Formula	Space group	Method	Remark	ΔHf [eV per atom]
TiV3Rh12	Im-3m	r2SCAN	-	-0.49
CsBe4Bi3	No. 123	LDA	-	0.23
Nb2RuAl3	No. 194	PET-OMat-S (machine-learned potential)	-	-0.47
NaPbRhH6	No. 216	RPA@PBEsol	doubtful: it includes the strain energy of another functional's geometry	-0.06
Ag4Sb	No. 12	r²SCAN+SOC	-	0.06
Mg2ScTaO6	R3	LDA	doubtful: it includes the strain energy of another functional's geometry	-3.35
TiMo4	No. 12	RPA@r²SCAN	-	-0.07
CeNiAlGa3	No. 63	MS1	doubtful: it includes the strain energy of another functional's geometry	-0.57
Ti2TaVGe2	No. 71	r2SCAN	-	-0.60
YRh2P2	No. 129	SevenNet-l3i5 (machine-learned potential)	-	-1.12
La2Mo2Al2C	C2/m	r2SCAN	-	-0.28
Sc5Ag4In	P4/mmm	MACE-MPA-0 (machine-learned potential)	-	-0.32
ScPt5Sb	No. 123	WC	doubtful: it includes the strain energy of another functional's geometry	-0.76
Y2P	P4/nmm	LDA	-	-1.04
Ca2MnS3	No. 12	PET-OMat-S (machine-learned potential)	-	-1.59
C16H8N2	No. 2	rVV10	doubtful: the cell isn't fully relaxed	0.00